Formula; Theory; Remark; Log10 of the desorption rate constant in s⁻¹ (200 °C); Log10 of the desorption rate constant in s⁻¹ (300 °C); Log10 of the desorption rate constant in s⁻¹ (400 °C)
adsorbed C2H6 on Al/Ru-terminated RuAl(110); detailed balance with unit sticking on rev-vdW-DF2; this method missed its lab check on binding energies; 11.0; 11.6; 12.0